Simulation summary

According to hybrid DFT (HSE06), Cs2O5P2S (Imm2) has a mean nearest-neighbor distance dNN(O) of 1.516 Å. According to PET-OMat-S (machine-learned potential), Rh2Ta3Ti (P4mm) has a wavenumber of the lowest-lying optical phonon at the Brillouin zone centre (negative if imaginary) of 73.20 1/cm.